Calculated properties

## CuIrS2 in P21/m, Ti substituting for Ir, 1 in 8
r²SCAN+D3(BJ)-ATM results
net spin moment of the cell: 1 μB
largest spin moment on one atom: 0.789 μB

## Zr2Co3Al in P6_3/mmc
DFT (PBEsol) results
elastic constant C33: 292.1 GPa
elastic constant C44: 36.59 GPa
Poisson's ratio (Hill average): 0.327
longitudinal speed of sound in a polycrystal: 5.922 km/s
transverse speed of sound in a polycrystal: 3.003 km/s
elastic Debye temperature: 416.8 K

## ordered GeSe0.25Te0.75 in Pmc2_1, substitutional Sb impurity at the Ge site (Sb_Ge) (next to 1 Se), with 12.5% antimony
r2SCAN meta-GGA results
lattice constant a: 8.274 Å
lattice constant b: 4.352 Å
lattice constant c: 12.12 Å
mean distance from the doped site to its nearest neighbour: 3.052 Å
change in volume per atom: 0.472 %

## CsSbCl6 in R-3, neutral Cs vacancy (V_Cs), relative to the pure elements, supercell of 32 atoms
r2SCAN meta-GGA results
formation energy: 6.29 eV

## La5Sb3Br in P6_3/mcm, neutral Br vacancy (V_Br), supercell of 36 atoms
r2SCAN meta-GGA results
density of states within about 0.4 eV of the Fermi level: 0.797 states/eV per atom

## Hg2SiTe4 in I-42m
TM results
remark: doubtful: it includes the strain energy of another functional's geometry
formation energy: -0.07 eV per atom

## SrHF in P4/nmm, (100) surface, 14.3 Å film
HSE06 hybrid DFT results
distance between the film's outermost nuclei: 12.47 Å
shortest distance between two atoms: 2.413 Å

## Sr3Pt4Ge2 in C2/m, (1 1 0) face, 7.9 Å slab
DFT (PBEsol) results
work function: 3.25 eV

## MgRh2Si in P4/mmm, In substituting for Mg, 1 in 8
mBEEF results
density of states within about 0.4 eV of the Fermi level: 0.294 states/eV per atom

## Y6C2N in C2/m
DFT (PBEsol) results
volume: 21.5 Å³ per atom

## SrNiSi2 in R3m, (11-20) face, 3.9 Å slab
DFT (PBEsol) results
surface energy: 1.09 J/m²

## RhPt2Al3, thin (110)-oriented layer, ~8 Å thick, outermost Al replaced by Cu
HSE06 hybrid DFT results
density of states within about 0.2 eV of the Fermi level: 0.267 states/eV per atom

## Ti2ZnSb3 in P-4m2
r2SCAN meta-GGA results
density of states within about 0.4 eV of the Fermi level: 0.620 states/eV per atom

## Ni4AgAl5 in P4/mmm, (1 0 1) face, 11.3 Å slab
r2SCAN meta-GGA results
surface energy: 2.11 J/m²

## Fe2Ni7 in P-31m
optB88-vdW results
remark: doubtful: it includes the strain energy of another functional's geometry
formation energy: -0.03 eV per atom

## ordered Mg0.25Cd1.75Si in P-43m
DFT (PBEsol) results
density of states within about 0.4 eV of the Fermi level: 0.218 states/eV per atom
energy of mixing from Mg2Si and Cd2Si in the Fm-3m structure: -6.834 meV/atom

## YNiGa in Pnma, (0 1 0) face, 6.4 Å slab
HSE12 results
theoretical band gap: 0.00 eV

## K2Cu3Ge5O14 in P-1, substitutional In impurity at the Ge site (In_Ge) (site 3 of 3), on 1 of 5 sublattice sites
HSE06 hybrid DFT results
theoretical gap between filled and empty levels: 0.930 eV
net spin moment of the cell: 2 μB
largest spin moment on one atom: 0.754 μB

## Co2ZrGe2 in I4/mmm, (1 0 0) face, 5.7 Å slab
HISS+SOC results
remark: doubtful: the cells may be in different spin or electronic states, so their differences needn't come from the stated change
density of states within about 0.2 eV of the Fermi level: 0.511 states/eV per atom

## CaPt2AuO6 in C2/m, substitutional F impurity at the O site (F_O) (3-fold site), on 1 of 18 sublattice sites
HSE03 results
density of states within about 0.4 eV of the Fermi level: 0.214 states/eV per atom

## Ti3NbRu4 in P4/mmm, (1 1 0) face, 10.8 Å slab
HSE06 hybrid DFT results
theoretical band gap: 0.00 eV

## ScPt2Zn in P4/mmm, (1 1 0) face, 4.7 Å slab
r2SCAN meta-GGA results
remark: doubtful
work function: 4.14 eV

## Ni2AuIn in P6mm, (10-10) face, 14.6 Å slab
HSEsol results
density of states within about 0.2 eV of the Fermi level: 0.351 states/eV per atom

## PdAuIn2 in P4/mmm, (1 1 0) face, 4.7 Å slab
DFT (PBEsol) results
theoretical band gap: 0.00 eV

## Hf3FeCo2 in P-3m1, neutral Hf antisite on the Fe site (Hf_Fe), relative to the pure elements, supercell of 36 atoms
DFT (PBEsol) results
formation energy: 2.47 eV

## CsBC4N4 in C2/c, substitutional Cd impurity at the B site (Cd_B), on 1 of 4 sublattice sites
r²SCAN+D3(BJ) results
remark: doubtful: it includes the strain energy of another functional's geometry
substitution energy: 5.26 eV

## CaMg6Cu6 in P6/mmm, neutral Ca antisite on the Mg site (Ca_Mg) (14-fold site), supercell of 39 atoms
HSE12 results
density of states within about 0.4 eV of the Fermi level: 0.311 states/eV per atom

## CaMg6In4 in P-6m2
HSE06 hybrid DFT results
density of states within about 0.4 eV of the Fermi level: 0.319 states/eV per atom

## In2S3 in Imm2, (1 0 0) face, 11.8 Å slab
HSE06 hybrid DFT results
theoretical smallest direct gap: 2.852 eV
expt.: bulk In2S3 (β, tetragonal, spinel type, I41/amd): smallest direct gap 2.03 eV

## TaCl4 in C2/m, neutral Cl vacancy (V_Cl) (site 1 of 3), supercell of 40 atoms
HSE06+D3(BJ) results
remark: doubtful
theoretical widest gap near the Fermi level: 1.069 eV

## Sn4Bi2P in R-3m, neutral Sn interstitial (Sn_i), supercell of 28 atoms
HISS results
density of states within about 0.4 eV of the Fermi level: 0.309 states/eV per atom

## HfTi3Mo4C8 in P2/m, neutral Hf antisite on the Ti site (Hf_Ti) (site 2 of 2), supercell of 32 atoms
r2SCAN meta-GGA results
density of states within about 0.4 eV of the Fermi level: 0.314 states/eV per atom